First-principles data

Crystal & Symmetry & Case & Method & Remark & Result \\
\hline
RbCrCl$_3$ & P-1 & - & r²SCAN & not the ground state & maximum atom-resolved spin moment 3.585 μB \\
Cu$_2$HgGeSe$_2$Te$_2$ & Fmm2 & (110) slab, 14.9 Å thick layer & r²SCAN & - & mean nearest-neighbour (NN) spacing 2.466 Å; film thickness t from the outermost nuclear positions 14.60 Å; minimum atomic pair distance r$_{min}$ 2.335 Å \\
HfBiTe & R-3m & isolated sheet, N = 4 layers & r2SCAN+D3(BJ) & - & electronic density of states near the Fermi level (within about 0.2 eV) 0.412 states/eV per atom \\
RaPo3 & P4/mbm & As substituting for Po (6-fold site), 1 in 24 & HSE & - & computed widest gap in the density of states around E$_F$ 0.621 eV; maximum atom-resolved spin moment 0.358 μB \\
KBaHgBi & F-43m & - & r²SCAN & - & V/N 37.2 Å^3/atom \\
Ti4IrCu & P4/mmm & - & r2SCAN+SOC & - & ΔH$_f$ -0.44 eV/atom \\
Pt2ZnGa2 & P4/mbm & (100) surface, 13.9 Å film & HISS & - & electronic density of states near the Fermi level (within about 0.2 eV) 0.291 states/eV per atom \\
Pt$_4$Cu$_3$Al & C2/m & - & GGA-PBEsol & doubtful: it relaxed to a cell whose proportions differ from the given one's by over 8% & V/N 13.4 Å^3/atom \\
Ti$_2$Al$_3$Pt$_3$ & Pmmn & - & GGA-PBEsol & - & speed of sound (shear waves, polycrystal) 2.641 km/s; Debye temperature (elastic) 355.9 K \\
SrNi$_2$Ge & R-3m & - & PET-OMat-S (machine-learned potential) & - & ΔH$_f$ -0.41 eV/atom \\
WCl2Br2 & Immm & neutral W-on-Br antisite (site 1 of 2), 30-atom cell & r²SCAN & doubtful & computed widest gap in the density of states around E$_F$ 0.211 eV \\
IrNi & I4$_1$/amd & (100) slab, 3.6 Å thick layer & TM & doubtful: it includes the strain energy of another functional's geometry & surface energy per unit area 3.17 J m⁻² \\
LiBaBi & P4/nmm & - & TASK & - & harmonic average of the effective mass of holes over crystal directions 0.268 m0 \\
Mg$_2$LaPd & Cmcm & Al$_{\mathrm{Mg}}$ defect, sublattice concentration 1/12 & optPBE-vdW & - & substitution energy E$_{sub}$ -0.42 eV \\
Hf$_2$TiGeO$_8$ & P2/m & neutral F$_{\mathrm{i}}$ defect, calculated in a cell of 24 atoms & r²SCAN & - & displacement d$_{max}$ of the most displaced host atom 0.347 Å \\
BaSrAg$_2$Sb$_2$ & P-3m1 & As$_{\mathrm{Sb}}$ defect, sublattice concentration 1/8 & mBEEF & - & computed gap between the highest occupied and lowest unoccupied levels 0.161 eV \\
Ti$_2$TaSb & P4$_2$/mmc & neutral Sb$_{\mathrm{Ta}}$ defect, calculated in a cell of 32 atoms & rMS-RPBEl & - & electronic density of states near the Fermi level (within about 0.4 eV) 1.048 states/eV per atom \\
Fr$_3$IrF$_6$ & Fm-3m & - & HSE & - & computed E$_g$ 3.76 eV \\
La$_2$TaN$_3$O & Immm & (100) slab, 9.9 Å thick layer & GGA-PBEsol & - & EA 2.25 eV \\
Mg$_4$IrRh$_3$ & R-3m & - & mBEEF & - & electronic density of states near the Fermi level (within about 0.4 eV) 0.668 states/eV per atom \\
SrAg$_6$Zn$_6$ & C2/m & Au$_{\mathrm{Zn}}$ defect (site 1 of 2), sublattice concentration 1/12 & r2SCAN+SOC & doubtful: it includes the strain energy of another functional's geometry & substitution energy E$_{sub}$ -0.54 eV \\
La2PtPd2 & Immm & (001) surface, 4.0 Å film & HSE12s+SOC & doubtful: it includes the strain energy of another functional's geometry & surface energy per unit area 1.56 J m⁻² \\
Hf3Si2 & P4/mbm & Ga substituting for Si, 1 in 12 & HSE & - & substitution energy E$_{sub}$ 0.89 eV \\
CeCuAl & P-62m & - & r²SCAN & - & magnetic moment per atom 0.35 μ_B/atom \\